Within r2SCAN-D4//ωB97X-D3(BJ), the gas-phase ion-pair formation e⁻ + Et2O → CH3CH2OCH2CH2⁺ (rearranged) + H⁻ + e⁻ (parent molecule: diethyl ether) (remark: not checked against measurements) is found to have a thermodynamic energy threshold E_thr at 0 K of 9.32 eV.
Within PBEsol ΔSCF on r2SCAN geometries, C on Si's site next to interstitial Li in α-quartz SiO2 (P3221) (charge +1, atom: C with 4 O at 1.37 to 1.43 Å, part of the defect) (remark: such values missed their lab check) is found to have a C 1s core-level shift with respect to C_Si in the 0 charge state of 1.13 eV.
Within r2SCAN, a free-standing 0.74 nm thick (111) film of NiAl (Pm-3m) (9 atomic layers, both faces Al-terminated, with 7.1 F atoms/nm² adsorbed in an ordered layer on the top face, 300 K, current along [10-1]) (remark: not checked against measurements) is found to have a Sharvin conductance per unit width with EF shifted by -0.2 eV of 7.58 G₀/nm, a Sharvin conductance per unit width with EF shifted by -0.1 eV of 8.08 G₀/nm, a Sharvin conductance per unit width with EF shifted by +0.1 eV of 9.74 G₀/nm and a Sharvin conductance per unit width with EF shifted by +0.2 eV of 10.2 G₀/nm.
the gas-phase dissociative ionization e⁻ + MgCl(NEt2) → Mg(NEt2)⁺ (rearranged) + Cl + 2 e⁻ was studied in PBE0-D3(BJ)//ωB97X-D3(BJ) (remark: not checked against measurements), where its thermodynamic energy threshold E_thr at 0 K equals 11.42 eV.
A C atom (bonded to O and Cr; one of 5 alike) of intact adsorbed Cr(CO)6 on unpassivated silicon (100) in the p(2×2) tilted-dimer structure (surface concentration Γ = 0.85 nm⁻²) was studied in r2SCAN ΔSCF on r2SCAN+rVV10 geometries (remark: its lab check passed, but had no case like this; less sure, as electrons probably drifted into a level that the hole pulls down), where its binding energy Eb of the carbon 1s level with respect to the vacuum level of the surface without adsorbates (calibrated to one measured line) equals 291.95 eV.
An In atom (with a share of the trapped electrons; neighbours O at 2.12, 2.14, 2.15 and 2.21 Å; nearest metal In at 2.90 Å; 1.83 Å from the defect) at an O vacancy (charge 0; the missing O was bonded to 2 In and 1 Ga; nearest metals In at 1.7 Å, In at 1.8 Å, Ga at 2.2 Å, In at 3.6 Å and Zn at 3.8 Å) in amorphous In-Ga-Zn-O (In:Ga:Zn = 10:1:1) was studied in r2SCAN (remark: such values missed their lab check, which had only other elements; a learned potential made the glass; it may ionize in a larger cell), where its ¹¹⁵In NMR quadrupolar coupling parameter C_Q equals 162 MHz and its EFG tensor asymmetry equals 0.60.
initially clean Ag(100) after adsorption of 12.0 Cl atoms per nm² (1.33 nm² slab cell) was studied in r2SCAN+rVV10 (remark: a rebuilt layer, which a real surface needn't reach; from a provisional projection), where its ICOHP_avg before modification (unbroken backbonds to Ag neighbors, lifted surface Ag coordinated to 3 added Cl) equals -0.77 eV and its avg. ICOHP, intact back bonds to Ag (modified surface, lifted surface Ag bonded to 3 added Cl) equals -0.41 eV.
Within r2SCAN on r2SCAN+rVV10 geometries, a C atom (in C6H6N; bonded to H and 2 C; one of 5 alike) of the adsorbed product of the step OH* + aniline → NHPh* + H2O on hydroxylated bixbyite In2O3(111) surface with 3.4 bridging OH groups per nm² (surface concentration Γ = 0.56 nm⁻²) (remark: the product may have lower forms) is found to have a ground-state q_Bader(C) of -0.14 e, a Bader atomic charge q(C) in the core-hole final state, hole charge counted of -1.29 e, a Bader electrons gained by the adsorbate upon core-hole creation (overestimates the charge transfer) of 0.25 and a range of initial-state C 1s core-level shifts among like atoms (max − min) of 0.52 eV.
Within PBEsol on HSE06 geometries, Sn on Ga's site with added H (charge +2; 0.5 Å into the amorphous InGaZnO4 from the interface; nearest its centre are O at 0.9 Å, H at 1.2 Å and Sn at 1.3 Å) in a stack of a-Al2O3-coated a-InGaZnO4 (remark: atoms' shifts narrowly missed their lab check; one small model of the interface; includes a wider rearrangement of the stack; atoms move off their sites) is found to have an initial-state Zn 2p XPS shift produced by the defect at a single atomic site 3.5 Å from its center of -0.10 eV, an initial-state Ga 2p XPS shift produced by the defect at a single atomic site 3.7 Å from its center of -0.04 eV, an initial-state Al 2p XPS shift produced by the defect at a single atomic site 4.0 Å from its center of -0.29 eV, an initial-state Al 2p XPS shift produced by the defect at a single atomic site 4.1 Å from its center of 0.05 eV and an initial-state O 1s XPS shift produced by the defect at a single atomic site 4.3 Å from its center of 0.82 eV.
Within LAK + Boltzmann transport with a constant mean free path, BaZn2Sn2 (P4/nmm, tetragonal) (after r2SCAN structural relaxation) (remark: the same calculation in r2SCAN missed its lab check; may not be converged; so anisotropic that a polycrystal's value can lie far from the mean) is found to have an apparent Hall density at T = 295 K based on the magnitude of the average RH of 0.793 ×10²² cm⁻³ and a μ_Hall/ℓ (T = 295 K, MFP ℓ in nm) of 3.19 cm²/(V s).
Within LAK on r2SCAN geometries, an O atom (bonded to 1 In, 1 Ga and 2 Zn; 3.00 Å from the defect) at an O vacancy holding two H (charge +2; as one H on metal and a hydroxyl; the missing O was bonded to 2 In and 1 Zn; nearest metals In at 2.0 Å, In at 2.1 Å, Zn at 2.3 Å, In at 3.2 Å and Zn at 3.3 Å) in amorphous In-Ga-Zn-O (In:Ga:Zn = 5:1:3) (remark: such values missed their lab check; a learned potential made the glass) is found to have a ¹⁷O quadrupole coupling constant (C_Q) of -1.77 MHz.
The Al_{Zn}–V_{O} center in InGaZnO4 (P2/m, monoclinic) (cation-ordered structure, O site coordinated by 3 In + 1 Zn (mean distance 2.12 Å), total magnetic moment 0 μB for q = +3 and 1 μB for q = +2) was studied in r2SCAN (remark: one charge is never the lowest (negative U); the pair isn't bound at some charges; from an extrapolated curve; such values missed their lab check), where its energy released on relaxing charge state +2 from the equilibrium geometry of charge state +3 to its own equals 0.66 eV and its mean number of phonons emitted (Huang–Rhys factor) on relaxing in charge state +2 from the charge +3 geometry equals 26.
hydrogen interstitial defect in amorphous In-Ga-Zn oxide of metal composition In:Ga:Zn = 1:4:1 (Q = -1, μ3-hydroxo, r(Zn–O) = 2.09, 2.22 Å, r(In–O) = 2.13 Å, shortest r(H···O′) = 1.43 Å) was studied in r2SCAN (remark: a learned potential made the glass; this method's wavenumbers just missed their lab check), where its harmonic O–H bond-stretching wavenumber equals 2266 cm-1, its r(O–H) equals 1.041 Å and its H Bader charge equals 0.63 e.
Co migration by the interstitial mechanism in TiAlN2 (I41/amd) (an ordered alloy) was studied in RPBE on r2SCAN geometries (remark: not checked against measurements), where its diffusion barrier along [100] equals 1.12 eV, its activation energy for migration in three dimensions equals 1.35 eV and its dissolution energy of Co at the rate-limiting saddle point (reference: bulk cobalt) equals 6.90 eV.
(Al, Cl) co-doped anatase TiO2 (1 Al_Ti + 1 Cl_O in 16 f.u.) (energetically most favorable arrangement found, stress-free cell (P1), referred to ideal anatase axes with a ≤ b, mechanically clamped single-domain response at 0 K) was studied in LDA (remark: the same calculation in r2SCAN+rVV10 missed its lab check; the cell is polar, so this may be a frozen ferroelectric's response), where its avg. static dielectric constant κ equals 47.8, its static k-value in the a direction equals 44.5, its b-axis static dielectric constant equals 72.7 and its zero-frequency relative permittivity for E ∥ c equals 26.1.
Within r2SCAN, O_{Ge} in alpha-Ge (lowest-energy configuration for each charge state) is found to have a minimum principal component of the elastic dipole tensor for q = 0 (positive = expansive) of -10.4 eV, a P2 (q = 0), elastic dipole tensor eigenvalue with P1 ≤ P2 ≤ P3 (positive for expansion) of -10.4 eV and a largest eigenvalue of the defect force-dipole tensor at charge 0 (positive when the defect expands the lattice) of 3.9 eV.
A Si atom (bonded to 1 H at 1.47 Å and 3 N at 1.76 to 1.79 Å; 2.4 Å into the amorphous Si3N4 from the interface) in a stack of SiO2/Si3N4 stack (structure 2) was studied in PBEsol ΔSCF on HSE06 geometries (remark: atoms' shifts narrowly missed their lab check; one small model of the interface; the frozen core made Si's shifts 12% too large in test molecules), where its ΔBE(Si 2p) vs. the amorphous Si3N4 interior mean equals 0.29 eV, its initial-state (IS) term of the Si 2p core-level shift (CLS) with the mean line inside the amorphous Si3N4 taken as zero equals 0.20 eV and its final-state (relaxation) component of the Si 2p chemical shift referenced to the mean peak position inside the amorphous Si3N4 equals 0.09 eV.
polar orthorhombic (Pca21) Hf0.5Zr0.5O2 with Ti on 25% of the cation sites (stress-free, one quasi-random Hf12Zr12Ti8O64 cell) was studied in PBEsol (remark: not checked against measurements), where its K_VRH equals 155 GPa and its G_VRH equals 91 GPa.
An O atom (neighbours Ga at 1.92 Å (which has 3 O), Ga at 1.99 Å (4 O), Zn at 2.09 Å (5 O), In at 2.29 Å (5 O); 2.83 Å from the defect) at an O vacancy holding one H (charge 0; as H on metal; the missing O was bonded to 2 Ga and 1 Zn; nearest metals Ga at 1.7 Å, Zn at 1.9 Å, Ga at 1.9 Å, Ga at 2.9 Å and Zn at 3.5 Å) in amorphous In-Ga-Zn-O (In:Ga:Zn = 1:3:2) was studied in HSE06 on r2SCAN geometries (remark: not checked against measurements; a learned potential made the glass; this form is never the stable one in HSE06), where its ¹⁷O isotropic hfcc equals -39.8 MHz, its ¹⁷O hyperfine coupling Axx (smallest-magnitude principal value) equals -33.1 MHz, its principal ¹⁷O hyperfine coupling constant of intermediate magnitude equals -33.3 MHz and its ¹⁷O hyperfine coupling Azz (largest-magnitude principal value) equals -53.2 MHz.
a free-standing β-Ga2O3 (100) slab (C2/m phase) with 6 cation layers (Miller indices refer to a 12.2 × 3.0 × 5.8 Å cell, 2×1 supercell, clean surfaces) was studied in one-shot HSE06 on r2SCAN+rVV10 orbitals and geometries (remark: not checked against measurements; the k-mesh can miss a band edge), where its electron affinity (EA) based on the bulk conduction band edge, averaged over the top and bottom surfaces equals 4.05 eV.
Within TASK on r2SCAN geometries, Ga-site-doped GaN (P63mc, [Be]/([Be]+[Ga]) = 6.25%, N_Be = 2.7×10²¹ cm⁻³) (periodic charge-neutral doping, pristine r2SCAN lattice constants, SOC not included) (remark: the same calculation in HSE06 missed its lab check) is found to have a m*h,opt of 1.46 m_0 and an unscreened plasma frequency of 1.61 eV.
Within TASK, a Si dangling bond (backed by two O and one Ge) near the interface of SiO2 on Ge(001) (in the amorphous SiO2, 1.1 Å away from interface 2) (remark: one site in one model; one charge is only metastable; the same calculation in HSE06 missed its lab check) is found to have a defect level (+1/-1) above EV of germanium of 0.87 eV.
Within RPBE, interstitial F at the coincidence interface of Si-terminated CoSi2(111) with N-terminated wurtzite AlN(000-1) (areal solute density 1/1.10 nm⁻², commensurate 9:13 surface cells, θ = 13.9°, ε(AlN) = 0.7%, 0.7%) (remark: not checked against measurements; an idealized interface, with no sites tried inside the AlN) is found to have a most negative segregation energy from an interstitial site in bulk CoSi2 (negative if segregation is favoured) of -2.81 eV.
Within ωB97M-V//ωB97X-D3(BJ), the gas-phase dissociation C2F3Br⁺ → CFBrCF⁺ (rearranged) + F (parent molecule: bromotrifluoroethylene) (remark: not checked against measurements; a ground state's spin is unsure) is found to have a ΔE of dissociation at 0 K of 5.48 eV.